First-principles data

With ωB97M-V//PBE0-D3(BJ), we obtain for the gas-phase reaction HfCp2Me2 + H2O → HfCp2Me(OH) + CH4 (remark: not checked against measurements; the barrier from the reactants' complex may be much higher) an activation enthalpy at 298 K (one step, from separated reactants) of 38.5 kJ/mol, a Gibbs energy of activation at 298 K and 1 bar (one step, from separated reactants) of 89 kJ/mol, a Gibbs energy of activation at 500 K and 1 bar (one step, from separated reactants) of 123 kJ/mol and a Gibbs energy of activation at 700 K and 1 bar (one step, from separated reactants) of 157 kJ/mol.